Simulation summary

We ran r2SCAN+rVV10 on Ta2Nb2C3S2 in P-3m1 and found that its crystal density is 8.78 g/cc, its signed distance to the hull of all other phases (positive above) is 21 meV/atom, its atomisation energy per atom is 7.52 eV/atom and its density of states at the Fermi energy is 0.14 per eV per atom.
We ran r2SCAN meta-GGA on the Ca-Al compound Ca2Al3 in Fdd2 and found that its crystal density is 2.19 g/cc, its signed distance to the hull of all other phases (positive above) is 55 meV/atom, its atomisation energy per atom is 3.27 eV/atom and its density of states at the Fermi energy is 0.46 per eV per atom.
We ran r2SCAN meta-GGA on gadolinium yttrium oxide (Gd3Y5O12) in P1 and found that its crystal density is 6.04 g/cc, its signed distance to the hull of all other phases (positive above) is 1 meV/atom and its atomisation energy per atom is 7.15 eV/atom.
We ran r2SCAN+U on Ba5SrFe4Ga2Si3O21 in P2 and found that its crystal density is 4.64 g/cc.
We ran r2SCAN+rVV10 on Bi2Hg2TaO4F4 in P21/c and found that its crystal density is 9.69 g/cc, its signed distance to the hull of all other phases (positive above) is 47 meV/atom, its atomisation energy per atom is 4.43 eV/atom and its density of states at the Fermi energy is 0.04 per eV per atom.
We ran r2SCAN meta-GGA on hafnium germanide (HfGe) in Pnma and found that its crystal density is 11.49 g/cc, its atomisation energy per atom is 5.81 eV/atom and its density of states at the Fermi energy is 0.169 per eV per atom.
We ran r2SCAN+U on KGa2VO6 in I41/a and found that its crystal density is 3.24 g/cc and its signed distance to the hull of all other phases (positive above) is 67 meV/atom.
We ran r2SCAN meta-GGA on PaBO4 in I41/amd and found that its crystal density is 7.73 g/cc and its atomisation energy per atom is 7.28 eV/atom.
We ran r2SCAN meta-GGA on LiZr4C4O in I4/mmm and found that its crystal density is 5.79 g/cc, its atomisation energy per atom is 6.91 eV/atom and its density of states at the Fermi energy is 0.364 per eV per atom.
We ran r2SCAN+U on lithium copper oxide (Li2CuO3) in C2/m and found that its crystal density is 4.18 g/cc, its signed distance to the hull of all other phases (positive above) is 96 meV/atom and its density of states at the Fermi energy is 0.31 per eV per atom.
When Si3O6At in C2/m is calculated with r2SCAN+rVV10, the crystal density is 3.32 g/cc and the signed distance to the hull of all other phases (positive above) is 56 meV/atom.
When TeSe2 in R-3 is calculated with r2SCAN meta-GGA, the crystal density is 5.35 g/cc, the signed distance to the hull of all other phases (positive above) is 24 meV/atom and the atomisation energy per atom is 2.43 eV/atom.
When lanthanum copper oxide (LaCu2O4) in Cmmm is calculated with r2SCAN meta-GGA, the crystal density is 5.85 g/cc, the signed distance to the hull of all other phases (positive above) is 45 meV/atom, the atomisation energy per atom is 5.10 eV/atom and the density of states at the Fermi energy is 0.28 per eV per atom.
We ran r2SCAN meta-GGA on TlBa2Sr2V3O12 in I41/acd and found that its crystal density is 5.03 g/cc, its signed distance to the hull of all other phases (positive above) is 53 meV/atom and its atomisation energy per atom is 5.79 eV/atom.
We ran r2SCAN+D4 on GaSiSe in P-3m1 and found that its crystal density is 4.22 g/cc and its signed distance to the hull of all other phases (positive above) is 3 meV/atom.
When TiRe2Al in Fm-3m is calculated with DFT (PBEsol), the crystal density is 12.93 g/cc, the signed distance to the hull of all other phases (positive above) is 232 meV/atom and the density of states at the Fermi energy is 1.16 per eV per atom.
When GeSe in Cmc2_1 is calculated with r2SCAN+rVV10, the crystal density is 5.51 g/cc, the signed distance to the hull of all other phases (positive above) is 62 meV/atom and the atomisation energy per atom is 3.56 eV/atom. In the lab, GeSe (Pnma) shows a cohesive energy of 642 kJ/mol, or 3.33 eV per atom (heats of formation). In the lab, GeSe (orthorhombic, Pnma) shows a density of 5.529 g/cm³.
When Zn2SiSe4 in P-42m is calculated with r2SCAN+rVV10, the crystal density is 4.89 g/cc and the atomisation energy per atom is 3.38 eV/atom.
We ran r2SCAN meta-GGA on vanadium cobalt silicide (VCoSi) in Pnma and found that its crystal density is 6.41 g/cc and its atomisation energy per atom is 5.24 eV/atom.
We ran r2SCAN meta-GGA on calcium lanthanum selenide (CaLaSe2) in P4/mmm and found that its crystal density is 5.09 g/cc, its signed distance to the hull of all other phases (positive above) is 47 meV/atom, its atomisation energy per atom is 5.01 eV/atom and its density of states at the Fermi energy is 0.33 per eV per atom.
We ran r2SCAN meta-GGA on calcium iridium phosphide (CaIr2P2) in I4/mmm and found that its crystal density is 10.33 g/cc, its signed distance to the hull of all other phases (positive above) is 172 meV/atom, its atomisation energy per atom is 5.47 eV/atom and its density of states at the Fermi energy is 0.39 per eV per atom.
When Sc4HO3 in Pm-3m is calculated with r2SCAN meta-GGA, the crystal density is 4.28 g/cc, the signed distance to the hull of all other phases (positive above) is 143 meV/atom, the atomisation energy per atom is 5.78 eV/atom and the density of states at the Fermi energy is 0.41 per eV per atom.
When NaTa2CN2 in P-3m1 is calculated with r2SCAN meta-GGA, the crystal density is 10.11 g/cc, the signed distance to the hull of all other phases (positive above) is 33 meV/atom, the atomisation energy per atom is 6.64 eV/atom and the density of states at the Fermi energy is 0.29 per eV per atom.
When ordered Sc0.2Al0.8TiN2 in P3m1 is calculated with r2SCAN meta-GGA, the crystal density is 4.40 g/cc, the signed distance to the hull of all other phases (positive above) is 77 meV/atom, the atomisation energy per atom is 6.25 eV/atom and the density of states at the Fermi energy is 0.23 per eV per atom.
When calcium titanium tantalum nitride (Ca6Ti3Ta5N14) in P-3m1 is calculated with r2SCAN meta-GGA, the crystal density is 7.62 g/cc, the signed distance to the hull of all other phases (positive above) is 43 meV/atom, the atomisation energy per atom is 6.28 eV/atom and the density of states at the Fermi energy is 0.29 per eV per atom.
When lithium indium iodide (Li2InI3) in Cmcm is calculated with vdW-DF3-opt2, the crystal density is 4.55 g/cc and the signed distance to the hull of all other phases (positive above) is 25 meV/atom.
We ran r2SCAN meta-GGA on aluminum vanadium oxide (AlVO4) in C2/m and found that its crystal density is 3.70 g/cc, its signed distance to the hull of all other phases (positive above) is 11 meV/atom and its atomisation energy per atom is 6.12 eV/atom.
When Heusler Co2MnSi is calculated with r2SCAN meta-GGA, the crystal density is 7.66 g/cc, the signed distance to the hull of all other phases (positive above) is -122 meV/atom, the atomisation energy per atom is 4.83 eV/atom and the density of states at the Fermi energy is 0.28 per eV per atom.
When the Mg-Al compound MgAl4 in P-3m1 is calculated with r2SCAN+rVV10, the crystal density is 2.58 g/cc, the signed distance to the hull of all other phases (positive above) is 59 meV/atom, the atomisation energy per atom is 3.30 eV/atom and the density of states at the Fermi energy is 0.35 per eV per atom.
When the Lu-Cu-Zn-Sn compound Lu4Cu3ZnSn4 in P3m1 is calculated with r2SCAN meta-GGA, the crystal density is 9.61 g/cc, the signed distance to the hull of all other phases (positive above) is 32 meV/atom, the atomisation energy per atom is 4.19 eV/atom and the density of states at the Fermi energy is 0.26 per eV per atom.
When CuAl2Si2As5 in P1 is calculated with r2SCAN meta-GGA, the crystal density is 4.25 g/cc, the signed distance to the hull of all other phases (positive above) is 12 meV/atom and the atomisation energy per atom is 3.78 eV/atom.
When LiInGaGeSb in R3m is calculated with r2SCAN+rVV10, the crystal density is 5.32 g/cc, the atomisation energy per atom is 3.08 eV/atom and the density of states at the Fermi energy is 0.002 per eV per atom.